Computed values

crystal, case, method, remark, result
Si on C's site near the interface of nitrided SiO2 on the polar faces of 4H-SiC, "3.1 Å into the 4H-SiC from interface 2, the C face, (000-1), of 4H-SiC against nitrided SiO2, at a site bonded to 4 Si", HSE06, one site in one model; not converged with the cell's size; a broken-symmetry spin state; this method missed its lab check, "Hubbard U of the defect level, U_eff, with q = +1 as the middle charge state 0.24 eV"
interstitial H near the interface of Al2O3 on cation-terminated In0.5Ga0.5As(001), "4.4 Å into the amorphous Al2O3 from interface 1, the upper cation-terminated (001) face of In0.5Ga0.5As against Al2O3, bonded to 1 O at charge +1, bonded to 1 Al at charge -1", HISS, one site in one model; not converged with the cell's size; its depth differs with its charge; the same calculation in HSE06 missed its lab check, "Hubbard U of the defect level, U_eff, with q = 0 as the middle charge state -4.45 eV"